First-principles data

formula  space group  functional  bulk modulus [GPa]
RuS  P4/nmm  r²SCAN+rVV10  67
InMg3Rh3  No. 166  DFT (r2SCAN)  114
BaAgBiS3  P21/m  r²SCAN+rVV10  49
Ba2ZrS4  I4/mmm  r²SCAN+rVV10  62
CuF6Te  No. 15  DFT (r2SCAN)  31
HfIn2Nb  No. 123  DFT (r2SCAN)  121
Sr8Zn2Ga  C2/m  DFT (r2SCAN)  17
Nb3Mn2Co7  R-3m  DFT (r2SCAN)  157
Al4Au3Ba2Ga  No. 115  DFT (r2SCAN)  70
(H6IO6)(HSO4)  P-1  r²SCAN+rVV10  16
Pt2Si (diplatinum silicide)  No. 189  DFT (r2SCAN)  218
B2O4V  No. 15  r²SCAN+U  203
Ca2Ir4P3Zn  No. 115  DFT (r2SCAN)  174
Mn2RhPt  I4/mmm  DFT (r2SCAN)  165
Ce2K2NpS6  No. 12  r²SCAN+rVV10  34
BaSrAuGeSi2  Fmmm  DFT (r2SCAN)  63